S impurity at the bcc Mo Σ5 (310)[001] symmetric tilt GB, with 1.27 solute atoms per square nanometre | r2SCAN (remark: this method missed its lab check) | min. E_seg, E(most stable segregation site) − E(most stable site in bulk Mo): -2.25 eV
InGaZnO4 (amorphous, low density, 4.75 g/cm³), Zn atom (neighbours O at 1.85, 1.90 and 1.94 Å; nearest metal Ga at 2.99 Å; 2.65 Å from the defect) at interstitial H (charge +1; as a hydroxyl; nearest metals Ga at 2.4 Å, Zn at 2.5 Å, Zn at 2.7 Å, Zn at 2.7 Å and Zn at 3.2 Å) | LAK on r2SCAN geometries (remark: such values missed their lab check; a learned potential made the glass) | ⁶⁷Zn quadrupolar coupling constant C_Q: 51.2 MHz | electric field gradient asymmetry parameter: 0.47
α-cristobalite SiO2(101) with 4.9 single silanols per nm², C atom (in C4H11HfO3; bonded to 3 H and C; one of 2 alike) of the adsorbed product of the step O-Hf(OEt)3* + H2O → O-Hf(OH)(OEt)2* + EtOH (earlier: Hf(OEt)4 monomer binds at O-H and loses OEt as EtOH), coverage 0.61 per nm² | HSE06 ΔSCF on r2SCAN+rVV10 geometries (remark: its lab check passed, but had no case like this; the product may have lower forms) | C 1s core ionization energy (relative to the vacuum level of the surface with no adsorbate, calibrated using one experimental peak): 290.26 eV
Hf2Ge (I4/mcm, #140), r2SCAN-optimized geometry | HSE06 + Boltzmann transport with a constant mean free path (remark: not checked against measurements) | orbital MR (B ⊥ I, Bλ = 100 T nm, three-axis average): 3.0 % | orbital MR (B ⊥ I, Bλ = 1000 T nm, three-axis average): 66 % | ordinary (orbital) longitudinal magnetoresistance averaged over three axes at a field–mean-free-path product of 100 T nm: 1.3 % | ordinary (orbital) longitudinal magnetoresistance averaged over three axes at a field–mean-free-path product of 1000 T nm: 18 %